Calculated properties

When Cr on the Ga site in Sr2GaSiP (P2_1/m, monoclinic) is calculated with r²SCAN+rVV10 with HSE06 band edges, the transition level above valence band (0/-1) is 0.41 eV and the transition level below conduction band (0/-1) is 0.03 eV.
When W on Ta's site in Zn2TaN3 (Cmc21) is calculated with r²SCAN with HSE06 band edges, the transition level above valence band (+1/0) is 2.71 eV and the transition level below conduction band (+1/0) is 0.78 eV.
We ran r²SCAN with HSE06 band edges on Sn on In's site in InGaN2 (Pmc21) and found that its transition level above valence band (+1/0) is 1.57 eV and its transition level below conduction band (+1/0) is 0.01 eV.
When the Sc vacancy in CaSc2S4 (Pnma, orthorhombic) (4c site (0.06, 0.25, 0.39)) is calculated with r²SCAN with HSE06 band edges (remark: further charges may be stable), the transition level above valence band (+1/-1) is 0.61 eV, the transition level below conduction band (+1/-1) is 1.66 eV, the transition level above valence band (-1/-3) is 0.96 eV and the transition level below conduction band (-1/-3) is 1.30 eV.
When N on S's site in AgHg2GaS4 (I-42m) is calculated with r²SCAN with HSE06 band edges, the transition level above valence band (+3/+2) is 0.07 eV, the transition level below conduction band (+3/+2) is 1.12 eV, the transition level above valence band (0/-1) is 0.50 eV and the transition level below conduction band (0/-1) is 0.69 eV.
When the Si vacancy in La2Ti2SiO9 (C2/m, monoclinic) is calculated with HSE06, the transition level above valence band (+3/+2) is 1.03 eV, the transition level below conduction band (+3/+2) is 3.23 eV, the transition level above valence band (+2/+1) is 1.53 eV, the transition level below conduction band (+2/+1) is 2.72 eV, the transition level above valence band (+1/0) is 1.74 eV and the transition level below conduction band (+1/0) is 2.51 eV.
We ran PBE0 on a pair made of Mg on the Sc site and F on the O site in bixbyite Sc2O3 and found that its transition level above valence band (+1/0) is 0.82 eV.
When a Mg interstitial in ordered Mg0.75Hg0.25Se (P-43m, cubic) is calculated with r²SCAN+rVV10 with HSE06 band edges (remark: further charges may be stable), the transition level above valence band (+2/0) is 2.15 eV and the transition level below conduction band (+2/0) is 0.18 eV.